First-principles data

## Zn$_2$SnS$_4$ (space group I$\bar{4}$2m, No. 121), T = 300 K
DFT (r2SCAN) results
lattice thermal conductivity along the a axis: 8.5 W m⁻¹ K⁻¹
lattice thermal conductivity κ$_l$ in the b direction: 8.5 W m⁻¹ K⁻¹
κ$_L$,c: 13 W m⁻¹ K⁻¹

## InSiTe (space group R$\bar{3}$m, No. 166), p-type carriers
HSE06 with spin–orbit coupling results
thermopower S with 1e+18 carriers/cm³ at 600 K: 470 μV/K
thermopower S with 1e+19 carriers/cm³ at 600 K: 276 μV/K
thermopower S with 1e+20 carriers/cm³ at 600 K: 112 μV/K

## Cs$_2$NbF$_6$ (space group C2/m, No. 12)
DFT (r2SCAN) results
NN Nb–F separation: 1.95 angstrom
NN Cs–F separation: 3.12 angstrom

## Cs$_2$TiGe$_3$O$_9$ (space group P6$_3$/m, No. 176)
DFT (r2SCAN) results
theoretical minimum direct band gap: 3.70 eV

## Ag$_2$HgGeSe$_2$S$_2$ (space group Fmm2, No. 42)
r2SCAN+rVV10 results
percent expansion of the a axis for 1% volume expansion: 0.44
relative change in lattice constant b (%) for a volume expansion of 1%: 0.27
linear strain along c (%) per 1% increase in volume: 0.29

## KCuNpS$_3$ (space group Cmcm, No. 63)
DFT (r2SCAN) results
NN Cu–S separation: 2.29 angstrom
NN Np–S separation: 2.71 angstrom
NN K–S separation: 3.22 angstrom

## Mn$_2$P$_2$S$_7$ (space group C2, No. 5), T = 600 K
DFT (r2SCAN) results
phonon frequency below which 50% of the heat is carried for a grain size of 100 nm: 36 cm⁻¹
phonon frequency below which 90% of the heat is carried for a grain size of 100 nm: 106 cm⁻¹

## Fe$_5$Si (space group P$\bar{3}$m1, No. 164)
DFT (r2SCAN) results
averaged Fe self-IFC: 188 N/m
averaged Si self-IFC: 126 N/m